Computed values

crystal	symmetry	theory	volume per atom [Å³/atom]
GaV₃O₉	C2/c, monoclinic	r2SCAN+U	15